Calculated properties

hydroxylated rutile SnO2(110), with 4.7 terminal OH and 4.7 bridging OH per nm², after replacing 9.3 OH per nm² by Cl, 1.29 nm² cell; RPBE//r2SCAN+rVV10 (remark: sensitive to the slab's thickness); ΔE_vac vs. the unmodified surface (referenced to the potential deep in the slab) 1.14 eV
amorphous SiO2 with 4.1 OH per nm², RuO4 adsorbed on a full inhibitor layer of CF3COOH (bound by CF3COOH + OH* → C2O2F3* + H2O; 3.4 per nm²), 1.45 nm² cell; r2SCAN+rVV10 (remark: one patch of a glass that a learned potential made; the slab has a lower form); nearest-neighbour distance from the molecule's Ru to inhibitor F 3.24 Å; height of the precursor's Ru relative to the undisturbed layer's topmost non-H atom -0.6 Å; Q_Bader(adsorbate) 0.00 e
pristine NiAl (110) facet, surface Ni atom (bonded to 6 Al and 4 Ni, and to I of the adsorbate; 0.2 Å below the adsorbate-free surface's top heavy atom; one of 3 alike) beside reacted TiI4 (split into I3Ti (on Ni) and I (on Al and Ni)), coverage 1.08 per nm²; r2SCAN on r2SCAN+rVV10 geometries (remark: other products may be lower); atoms-in-molecules (AIM) charge on Ni in the ground state -1.52 e; net Bader charge of the core-ionized nickel atom, core-hole charge included -0.72 e; highest minus lowest initial-state Ni 2p3/2 core-level shift (CLS) among like atoms 0.10 eV
gas-phase dissociative ionization e⁻ + ZrMeCl → ZrCl⁺ + CH3 + 2 e⁻; ωB97M-V//ωB97X-D3(BJ) (remark: not checked against measurements; a ground state's spin is unsure); 0 K thermochemical threshold energy 9.64 eV
clean a-InGaZnO4 slab, O atom (bonded to H and C, and to Zn of the surface; donating an H bond to O) of intact adsorbed EtOH, coverage 0.86 per nm²; r2SCAN on r2SCAN+rVV10 geometries (remark: one small patch, and a learned potential made the glass); atoms-in-molecules (AIM) charge on O in the ground state -1.24 e; net Bader charge of the core-ionized oxygen atom, core-hole charge included -0.76 e; increase in the adsorbate's Bader electron population with the core hole (an overestimate of the charge transfer) 0.22
hydrogen-terminated silicon (111) surface with a single hydrogen atom on every outermost silicon atom, ordered monolayer of the alkene C8H8 (Si-H* + R-CH=CH2 → Si-CH2CH2R*, R = phenyl), 3.13 molecules per nm², 2 per cell; rev-vdW-DF2 (remark: this kind of calculation missed its lab check; such tilts were far too large); average tail tilt angle from the surface normal 17.5 deg
gas-phase oxidative addition Ru(chd)(CO)2 + SiH4 → RuH(SiH3)(chd)(CO)2, chd: 1,3-cyclohexadiene; ωB97M-V//ωB97X-D3(BJ) (remark: this method missed its lab check on transition metals' reaction enthalpies; the bond is only partly broken in the product); enthalpy of reaction at 298 K -110.9 kJ/mol; Gibbs free energy change for the reaction at 100 °C and 1 bar -53.3 kJ/mol; Gibbs free energy change for the reaction at 200 °C and 1 bar -37.8 kJ/mol; Gibbs free energy change for the reaction at 300 °C and 1 bar -22.5 kJ/mol; Gibbs free energy change for the reaction at 400 °C and 1 bar -7.3 kJ/mol
V_O defect in the interface region of a-ZrO2 on a-Al2O3, 0.1 Å into the amorphous Al2O3 from interface 1, at a site bonded to 1 Al + 2 Zr, Fermi level at the VBM of amorphous ZrO2, against O2 molecules; HISS (remark: one site in one model; not checked against measurements); E_f (q = -1) 11.98 eV; E_f (q = -2) 17.80 eV